When Ba2CuO4 in No. 69 is calculated with OFR2, the near-Fermi-level density of states (DOS, window half-width ≈ 0.4 eV) is 0.633 states/eV per atom.

We ran r2SCAN+rVV10 on V_Se[0] (site 4 of 4) in NbWS2Se2 in No. 156 (48-atom supercell) and found that its near-Fermi-level density of states (DOS, window half-width ≈ 0.4 eV) is 0.293 states/eV per atom.

We ran DFT-r2SCAN on Sb_Al (next to 7 Al and 5 Mn) in gamma2-Mn5Al8 (substituted fraction x = 1/16) and found that its near-Fermi-level density of states (DOS, window half-width ≈ 0.4 eV) is 0.506 states/eV per atom, its spin polarisation of the electronic states near the Fermi level is -23.15 %, its M_tot per cell is 29.01 μB and its largest on-site spin moment is 3.314 μB.

We ran DFT-r2SCAN on a neutral Zn vacancy in SrMg5Zn2 in Immm (24-atom cell) and found that its near-Fermi-level density of states (DOS, window half-width ≈ 0.4 eV) is 0.459 states/eV per atom.

We ran DFT (LDA) on V_Ti[0] (14-fold site) in Ti5GaSi2 in No. 140 (32-atom supercell) and found that its near-Fermi-level density of states (DOS, window half-width ≈ 0.4 eV) is 1.078 states/eV per atom.

When Hf3TiNbN5 in No. 160 is calculated with MS-PBEl (remark: doubtful), the near-Fermi-level density of states (DOS, window half-width ≈ 0.4 eV) is 0.364 states/eV per atom.

We ran DFT-PBEsol on a neutral O vacancy (5-fold site) in Sr2ScRuO6 in C2/m (30-atom cell) (remark: not the ground state) and found that its near-Fermi-level density of states (DOS, window half-width ≈ 0.4 eV) is 0.260 states/eV per atom, its spin polarisation of the electronic states near the Fermi level is -41.53 %, its M_tot per cell is 8.999 μB and its largest on-site spin moment is 1.831 μB.

We ran DFT-HSE06 on Co4Ni3 in P63/m (remark: doubtful: the cells may be in different spin or electronic states, so their differences needn't come from the stated change) and found that its near-Fermi-level density of states (DOS, window half-width ≈ 0.4 eV) is 0.248 states/eV per atom, its spin polarisation of the electronic states near the Fermi level is -12.46 % and its largest on-site spin moment is 2.164 μB.

When Ni substituting for Au (next to 6 Au and 6 Pd) in Pd2Au7 in P-31m (1 in 21) is calculated with DFT-PBEsol, the near-Fermi-level density of states (DOS, window half-width ≈ 0.4 eV) is 0.486 states/eV per atom.

We ran vdW-DF2 on mitrofanovite Pt3Te4 and found that its near-Fermi-level density of states (DOS, window half-width ≈ 0.4 eV) is 0.434 states/eV per atom.

When Mn_Ti in TiTa4NbC6 in No. 25 (substituted fraction x = 1/4) is calculated with DFT-PBEsol, the near-Fermi-level density of states (DOS, window half-width ≈ 0.4 eV) is 0.344 states/eV per atom, the spin polarisation of the electronic states near the Fermi level is 0.35 %, the M_tot per cell is 2.171 μB and the largest on-site spin moment is 2.154 μB.

When Ca_Zr[0] in CaZrIr2 in No. 123 (32-atom supercell) is calculated with HISS, the near-Fermi-level density of states (DOS, window half-width ≈ 0.4 eV) is 0.280 states/eV per atom.